First-principles data

LaBi$_2$Cu$_2$O$_4$Te$_2$ (space group I4/mmm); r2SCAN+rVV10; CIELAB lightness L* 59; CIELAB a* -2; CIELAB b* -1; colour coordinate C* (CIELAB) 2
Ca$_7$Ni$_4$Sn$_{13}$ (space group P4/m); DFT (r2SCAN); CIELAB lightness L* 78; CIELAB a* -1; CIELAB b* 0.00; colour coordinate C* (CIELAB) 1
La$_2$RhB$_{10}$ (space group Pbam); DFT (r2SCAN); CIELAB lightness L* 69; CIELAB a* 2; CIELAB b* 4; colour coordinate C* (CIELAB) 5
CaY4Au5 (space group P4/mmm); DFT (r2SCAN); CIELAB lightness L* 72; CIELAB a* 10; CIELAB b* 18; colour coordinate C* (CIELAB) 21
HfCu$_6$Si$_2$ (space group P4/mmm); DFT (r2SCAN); CIELAB lightness L* 75; CIELAB a* 6; CIELAB b* -1; colour coordinate C* (CIELAB) 6
La$_2$Pd$_6$Sb$_3$ (space group P$\bar{6}$2m); DFT (r2SCAN); CIELAB lightness L* 78; CIELAB a* -1; CIELAB b* 7; colour coordinate C* (CIELAB) 7
YHf$_4$S$_8$ (space group R$\bar{3}$m); DFT (r2SCAN); CIELAB lightness L* 51; CIELAB a* -1; CIELAB b* -14; colour coordinate C* (CIELAB) 14
Y$_3$Se$_4$ (space group C2/m); r2SCAN+rVV10; CIELAB lightness L* 45; CIELAB a* -2; CIELAB b* -14; colour coordinate C* (CIELAB) 14
La$_4$Ni$_3$Rh (space group Pmm2); DFT (r2SCAN); CIELAB lightness L* 80; CIELAB a* -1; CIELAB b* 3; colour coordinate C* (CIELAB) 3
Ga$_7$Sn (space group Fm$\bar{3}$m); DFT (r2SCAN); CIELAB lightness L* 97; CIELAB a* 0.00; CIELAB b* 0.00; colour coordinate C* (CIELAB) 0.00
Hf$_6$PdGa$_2$ (space group P$\bar{6}$2m); DFT (r2SCAN); CIELAB lightness L* 77; CIELAB a* -1; CIELAB b* -3; colour coordinate C* (CIELAB) 3
CaRhBi$_2$ (space group P4/nmm); r2SCAN+rVV10; CIELAB lightness L* 84; CIELAB a* -3; CIELAB b* 15; colour coordinate C* (CIELAB) 15
Nb$_{12}$Pt$_3$In (space group Pmmm); DFT (r2SCAN); CIELAB lightness L* 84; CIELAB a* 0.00; CIELAB b* 0.00; colour coordinate C* (CIELAB) 1
La$_3$Pd$_3$Ge (space group Imm2); DFT (r2SCAN); CIELAB lightness L* 77; CIELAB a* 2; CIELAB b* 6; colour coordinate C* (CIELAB) 6
Ba$_3$Pt$_2$Sn$_3$ (space group Cmcm); DFT (r2SCAN); CIELAB lightness L* 70; CIELAB a* 0.00; CIELAB b* 0.00; colour coordinate C* (CIELAB) 0.00
V$_4$Mo$_2$Cr$_3$ (space group P$\bar{3}$m1); DFT (r2SCAN); CIELAB lightness L* 82; CIELAB a* 0.00; CIELAB b* 2; colour coordinate C* (CIELAB) 2
HfZrGe (space group I4/mmm); DFT (r2SCAN); CIELAB lightness L* 77; CIELAB a* 0.00; CIELAB b* 3; colour coordinate C* (CIELAB) 3
CaPd$_3$ (space group R$\bar{3}$m); DFT (r2SCAN); CIELAB lightness L* 82; CIELAB a* 0.00; CIELAB b* 8; colour coordinate C* (CIELAB) 8
Sr3Mn2O5Cl2 (space group I4/mmm); r2SCAN+U; CIELAB lightness L* 39; CIELAB a* 9; CIELAB b* 0.00; colour coordinate C* (CIELAB) 9
AuBe (space group P213); DFT (r2SCAN); CIELAB lightness L* 83; CIELAB a* 3; CIELAB b* 13; colour coordinate C* (CIELAB) 13
CaPd$_2$Al$_3$ (space group P6/mmm); DFT (r2SCAN); CIELAB lightness L* 76; CIELAB a* 1; CIELAB b* 7; colour coordinate C* (CIELAB) 7
Sr2RhAu3Ge4 (space group P-4m2); DFT (r2SCAN); CIELAB lightness L* 78; CIELAB a* 5; CIELAB b* 11; colour coordinate C* (CIELAB) 12
La$_2$Pt$_3$AgGe$_4$ (space group P$\bar{4}$m2); DFT (r2SCAN); CIELAB lightness L* 72; CIELAB a* 2; CIELAB b* 1; colour coordinate C* (CIELAB) 2
Ni$_5$ZnSe (space group P4/mmm); DFT (r2SCAN); CIELAB lightness L* 85; CIELAB a* -2; CIELAB b* 9; colour coordinate C* (CIELAB) 9